Calculated properties

δ′-niobium(III) nitride (11-20) surface (P6_3/mmc), 8.9 Å slab by PBEsol → surface energy 2.91 J/m²
Al2 Se1 Te1 (R3m), freestanding sheet, 2 ML by LDA → calculated band gap 1.41 eV
Tl6Al5GaS3Se9 (P31m) by PBE+D4 (remark: doubtful: it includes the strain energy of another functional's geometry) → formation energy -0.37 eV per atom
B2 ScAg (Pm-3m), (110) surface, 7.3 Å film by PBE → work function 3.51 eV
C1 Hf1 N1 Ti1 (P4/mmm) by PET-MAD-S 1.6 (machine-learned potential) → bulk modulus 228 GPa
Mo2 Re1 (Fmmm) by revPBE → density of states within about 0.2 eV of the Fermi level 0.876 states/eV per atom, mean Fermi velocity 6.544 10⁵ m/s
SnSi5N8 (Pm), neutral N vacancy (site 4 of 8), 28-atom cell by PBEsol+D3(BJ) (remark: doubtful) → net spin moment of the cell 0.499 μB, largest spin moment on one atom 0.122 μB
C1 Ge1 Si2 (10-10) surface (P6_3mc), 14.7 Å slab by SevenNet-0 (machine-learned potential) → surface energy 0.38 J/m²
LiAlO2 (P41212), (001) surface, 11.0 Å film by HSE06 → calculated smallest direct gap 5.498 eV
Cd5 S4 Se1 (11-20) surface (R3m), 6.2 Å slab by r2SCAN → electron affinity 3.91 eV
Mo1 Ta1 W1 (0 1 0) surface (Cmmm), 13.5 Å slab by PBE → work function 4.57 eV
InGa4P3As2 (Cm), (010) surface, 4.0 Å film by r2SCAN → calculated band gap 2.01 eV